substitutional Hf on the Nb site at the 180° (11-20) domain wall of LiNbO3 (R3c), Y wall, defect charge -1, fractional position (0, 0, 0) in the non-polar parent's rhombohedral cell, areal density one defect per 82 Å² by r2SCAN on r2SCAN+rVV10 geometries (remark: not checked against measurements) → clean-wall barrier for an equal wall area 0.214 eV
Y_Hf at the 180° domain wall on (010) in polar orthorhombic Hf0.5Zr0.5O2 (space group Pca2_1), with the tetragonal pattern kept and the polar layers in register, cations ordered in planes that alternate along c, at +1% biaxial strain across the polar axis, charge -1, defect at (0, 0, 0) of the non-polar parent's cell, one defect per 53 Å² of wall, wall moving with oxygen staying in its cation tetrahedron by LDA on r2SCAN+rVV10 geometries (remark: not checked against measurements) → clean-wall barrier for an equal wall area 0.138 eV
Al_Hf at the 180° domain wall on (100) in polar orthorhombic HfO2 (space group Pca2_1), wall without tetragonal-mode reversal or polar-layer shift, moving with O kept inside its cation tetrahedron, one q = -1 defect per 51 Å² of wall, located at (0.5, 0, 0.5) in the non-polar parent cell by r2SCAN on r2SCAN+rVV10 geometries (remark: not checked against measurements; depends on the cell's width) → clean-wall barrier for an equal wall area 0.321 eV
Y on the Zr sublattice paired with a missing O atom at the 180° ferroelectric domain wall on (010) in polar orthorhombic (Pca2₁) ZrO2, Pbca-like wall with tetragonal mode reversed and polar layers in registry, q = +1, defect pair at (0, 0, 0) and (-0.25, -0.25, -0.25) in the nonpolar parent cell, 3-fold coordinated O site, one pair per 54 Å² of wall, wall motion with O passing through the cation plane by r2SCAN+rVV10 (remark: not checked against measurements) → clean-wall barrier for an equal wall area 0.656 eV
N_O at the 180° domain wall on (010) in polar orthorhombic HfO2 (space group Pca2_1), tetragonal mode in antiphase across the wall, in-register polar layers (Pbca-like), -1 charge state, defect position (0.25, 0.25, 0.25) in nonpolar parent cell units, O site of coordination number 4, one defect every 53 Å² of wall, wall motion via oxygen crossing the cation layer by r2SCAN on r2SCAN+rVV10 geometries (remark: not checked against measurements) → clean-wall barrier for an equal wall area 0.856 eV
V_Al–O_N complex at the 180° (11-20) domain wall in wurtzite AlN, armchair-type inversion boundary, defect complex of charge -2 at fractional coordinates (0.333, 0.667, 0) and (-0.333, 0.333, 0) of the nonpolar parent phase, one per 107 Å² of wall, flat-wall motion imposed by LDA on r2SCAN+rVV10 geometries (remark: not checked against measurements) → clean-wall barrier for an equal wall area 1.946 eV
Al replacing Zn at the 180° (10-10) DW in wurtzite-phase ZnO, IDB* zigzag wall, q = +1, 101 Å² of wall per defect, wall kept planar as it moves by r2SCAN on r2SCAN+rVV10 geometries (remark: not checked against measurements) → clean-wall barrier for an equal wall area 1.477 eV
a vacancy of O at the head-to-tail 90° domain wall on (011) in polar orthorhombic (Pca21) HfO2, a twin that exchanges b and c, by the operation (a,c,b), charge 0, defect at (0.25, 0.75, 0.75) of the non-polar parent's cell, 3-fold O site, one defect per 74 Å² of wall, wall moving with oxygen staying in its cation tetrahedron by PBEsol on r2SCAN+rVV10 geometries (remark: not checked against measurements) → clean-wall barrier for an equal wall area 0.079 eV
C in place of N at the 180° domain wall on (10-10) in wurtzite AlN, the zigzag inversion boundary IDB*, charge -1, one defect per 185 Å² of wall, wall moving held flat by HSE06 on r2SCAN+rVV10 geometries (remark: not checked against measurements) → clean-wall barrier for an equal wall area 5.947 eV
La in place of Hf paired with a vacancy of O at the 180° domain wall on (100) in polar orthorhombic (Pca21) Hf0.5Zr0.5O2, with the tetragonal pattern kept and the polar layers in register, cations ordered in planes that alternate along c, charge +1, defect at (0, 0, 0) and (0.25, -0.25, 0.25) of the non-polar parent's cell, 3-fold O site, one defect per 51 Å² of wall, wall moving with oxygen staying in its cation tetrahedron by r2SCAN on r2SCAN+rVV10 geometries (remark: not checked against measurements; depends on the cell's width) → clean-wall barrier for an equal wall area 0.292 eV
interstitial proton attached to O at the 180° domain wall lying in the (010) plane of the polar o-phase (Pca2₁) of Hf0.5Zr0.5O2, for a defect in the +1 charge state on the 3-fold oxygen site at (0.25, 0.75, 0.25) of the nonpolar parent cell, one per 53 Å² of wall, cation layers alternating along c, tetragonal distortion unreversed, polar layers in registry, wall advancing without O leaving its cation tetrahedron by r2SCAN on r2SCAN+rVV10 geometries (remark: not checked against measurements) → clean-wall barrier for an equal wall area 0.158 eV
Al on the Hf sublattice paired with a missing O atom at the 180° ferroelectric domain wall on (100) in polar orthorhombic (Pca2₁) Hf0.5Zr0.5O2, with the tetragonal pattern reversed and the polar layers in register, cations ordered in planes that alternate along c, charge +1, defect at (0, 0, 0) and (0.25, -0.25, 0.25) of the non-polar parent's cell, 3-fold O site, one defect per 51 Å² of wall, wall moving with oxygen crossing the cation plane by r2SCAN on r2SCAN+rVV10 geometries (remark: not checked against measurements) → clean-wall barrier for an equal wall area 0.105 eV
paired Sc_Al and O_N substituents at the 180° DW on (21-30) in wz-AlN, kinked IDB*, kink spacing 2½ cells, migrating by kink motion, charge state +1, defect at fractional coordinates (0.333, 0.667, 0) and (0.333, 0.667, -0.5) of the nonpolar parent cell, one defect per 82 Å² of wall by r2SCAN+rVV10 (remark: not checked against measurements) → clean-wall barrier for an equal wall area 1.025 eV
Y on the Hf sublattice paired with a missing O atom at the 180° ferroelectric domain wall on (100) in polar orthorhombic (Pca2₁) HfO2, with the tetragonal pattern reversed and the polar layers in register, charge +1, defect at (0, 0, 0) and (-0.25, -0.25, 0.25) of the non-polar parent's cell, 3-fold O site, one defect per 51 Å² of wall, wall moving with oxygen crossing the cation plane by LDA on r2SCAN+rVV10 geometries (remark: not checked against measurements) → clean-wall barrier for an equal wall area 0.124 eV
La_Hf at the 180° domain wall on (100) in polar orthorhombic HfO2 (space group Pca2_1), with the tetragonal pattern reversed and the polar layers in register, charge -1, defect at (0, 0, 0) of the non-polar parent's cell, one defect per 51 Å² of wall, wall moving with oxygen crossing the cation plane by LDA on r2SCAN+rVV10 geometries (remark: not checked against measurements) → clean-wall barrier for an equal wall area 0.124 eV
Hf replacing Al at the 180° (21-30) DW in wurtzite-phase AlN, kinked IDB*, kink spacing 2½ cells, migrating by kink motion, charge state +1, one defect per 82 Å² of wall by LDA on r2SCAN+rVV10 geometries (remark: not checked against measurements) → clean-wall barrier for an equal wall area 0.976 eV
Ca replacing Al at the 180° (11-20) DW in wurtzite-phase AlN, (11-20) armchair IDB, defect in the -1 charge state, 107 Å² of wall per defect, wall constrained to stay flat while moving by PBEsol on r2SCAN+rVV10 geometries (remark: not checked against measurements) → clean-wall barrier for an equal wall area 1.873 eV
Al in place of Zr at the 180° domain wall on (100) in polar orthorhombic (Pca21) ZrO2, with the tetragonal pattern reversed and the polar layers in register, charge -1, defect at (0, 0, 0) of the non-polar parent's cell, one defect per 51 Å² of wall, wall moving with oxygen crossing the cation plane by r2SCAN on r2SCAN+rVV10 geometries (remark: not checked against measurements) → clean-wall barrier for an equal wall area 0.071 eV
Ta replacing Ga at the 180° (21-30) DW in wurtzite-phase GaN, kinked IDB*, kink spacing 2½ cells, migrating by kink motion, charge state +2, one defect per 87 Å² of wall by LDA on r2SCAN+rVV10 geometries (remark: not checked against measurements) → clean-wall barrier for an equal wall area 1.146 eV
Mg replacing Ga at the 180° (10-10) DW in wurtzite-phase GaN, IDB* zigzag wall, q = -1, 197 Å² of wall per defect, wall kept planar as it moves by r2SCAN+rVV10 (remark: not checked against measurements) → clean-wall barrier for an equal wall area 6.711 eV
H replacing N at the 180° (11-20) DW in wurtzite-phase AlN, (11-20) armchair IDB, defect in the +2 charge state, 107 Å² of wall per defect, wall constrained to stay flat while moving by HSE06 on r2SCAN+rVV10 geometries (remark: not checked against measurements) → clean-wall barrier for an equal wall area 2.017 eV
F_O at the 180° domain wall on (010) in polar orthorhombic HfO2 (space group Pca2_1), tetragonal mode in antiphase across the wall, in-register polar layers (Pbca-like), +1 charge state, defect position (0.25, 0.25, 0.25) in nonpolar parent cell units, O site of coordination number 4, one defect every 53 Å² of wall, wall motion via oxygen crossing the cation layer by LDA on r2SCAN+rVV10 geometries (remark: not checked against measurements) → clean-wall barrier for an equal wall area 0.840 eV
Mg in place of Al at the 180° domain wall on (10-10) in wurtzite AlN, the zigzag inversion boundary IDB*, at +4% biaxial strain across the polar axis, charge -1, one defect per 94 Å² of wall, wall moving held flat by HSE06 on r2SCAN+rVV10 geometries (remark: not checked against measurements) → clean-wall barrier for an equal wall area 1.975 eV
a proton bound to O at the 180° domain wall on (110) in polar orthorhombic (Pca21) HfO2, with the tetragonal pattern reversed and the polar layers in register, charge +1, defect at (0.25, 0.75, 0.25) of the non-polar parent's cell, 3-fold O site, one defect per 73 Å² of wall, wall moving with oxygen crossing the cation plane by HSE06 on r2SCAN+rVV10 geometries (remark: not checked against measurements; depends on the cell's width) → clean-wall barrier for an equal wall area 0.308 eV